Computed values

GGA-PBEsol gives a (100) slab of NbSiAs (roughly 10 Å in thickness, outermost As sites occupied by Ge) a N(E) within ~0.2 eV of E<sub>F</sub> of 0.559 states/eV per atom.

PBE+D3(BJ) predicts that a neutral Sn-on-S antisite (next to 3 Sn) in HfSnS2Se2 (P3m1) (24-atom cell) (remark: doubtful) has a net spin magnetisation per cell of 0.418 μ_B and a largest atomic spin magnetic moment of 0.048 μ_B.